First-principles data

Crystal	Symmetry	Theory	Result
CsYPuI6	P312	r2SCAN+U	average Bader volume of Cs 42.1 Å^3; average Bader volume of Y 16.3 Å^3; average Bader volume of Pu 26.1 Å^3; average Bader volume of I 55.9 Å^3
rhombohedral YBi3O6	#148	r2SCAN meta-GGA	electric field gradient Vzz at Bi 37.9 ×10²¹ V/m²; bismuth electric field gradient (EFG) asymmetry parameter 0.92; magnitude of e²qQ/h at the Bi site 387 MHz; highest pure quadrupole resonance frequency of bismuth 59.9 MHz
ZnRuSbO6	P42nm	r2SCAN meta-GGA	mn* parallel to the (001) plane 2.0 m₀; electron effective mass along c 3.2 m₀
monoclinic Ca3Ga3Al	#12	r2SCAN meta-GGA	color coordinate L* 78; a* coordinate in CIELAB color space 0.00; CIELAB b* 1; chroma C* 1